Calculated properties

With r2SCAN+U, we obtain for Ag3MnF8 (R-3) (remark: without LO-TO splitting) a top zone-centre optical mode of 584 cm-1.
With r2SCAN, we obtain for Na2H4Te2O7 (P-1) (remark: without LO-TO splitting) a top zone-centre optical mode of 3389 cm-1.
Calculations on GaO (Immm) with r2SCAN (remark: without LO-TO splitting) yield a top zone-centre optical mode of 584 cm-1.
With r2SCAN, we obtain for Heusler Ni2NbAl (remark: without LO-TO splitting) a top zone-centre optical mode of 307 cm-1.
With r2SCAN, we obtain for MgZrWO6 (P4_2nm) (remark: without LO-TO splitting) a top zone-centre optical mode of 877 cm-1.
With r2SCAN+U, we obtain for CoF2 (Pa-3) (remark: without LO-TO splitting) a top zone-centre optical mode of 449 cm-1.
With r2SCAN, we obtain for Y3Ag2Al7 (R-3m) (remark: without LO-TO splitting) a top zone-centre optical mode of 407 cm-1.
Calculations on monoclinic SiP2O7 (P2_1/c) with r2SCAN (remark: without LO-TO splitting) yield a top zone-centre optical mode of 1304 cm-1. As measured, SiP2O7 (cubic, Pa-3) has a highest zone-centre phonon of 1234 cm⁻¹ (polycrystal, Ag mode, Raman spectroscopy).
With r2SCAN+rVV10, we obtain for monoclinic SiAs (remark: without LO-TO splitting) a top zone-centre optical mode of 521 cm-1.
Calculations on C6H8MnO4 (C2/c) with r2SCAN+rVV10 (remark: without LO-TO splitting) yield a top zone-centre optical mode of 3102 cm-1.
Calculations on BaZnPF (P4/nmm) with r2SCAN (remark: without LO-TO splitting) yield a top zone-centre optical mode of 320 cm-1.
With r2SCAN, we obtain for Heusler Fe2MnSi (remark: without LO-TO splitting) a top zone-centre optical mode of 368 cm-1.